formula & space group & system & theory & result \\
\hline
HHfN & F-43m, no. 216 & - & TASK & calculated lowest direct bandgap 3.292 eV \\
InClBr2 & C2 & sheet, 3 layers & HLE17 & calculated lowest direct bandgap 3.498 eV \\
Ba2AuN & R-3m & (11-20) surface, 6.0 Å film & hybrid DFT (HSE06) & calculated lowest direct bandgap 0.991 eV \\
As$_{4}$Ga$_{4}$InN & Cm, no. 8 & - & HISS+SOC & calculated lowest direct bandgap 0.491 eV; hole effective mass m$_{h}$* harmonically averaged over directions 0.126 m_0 \\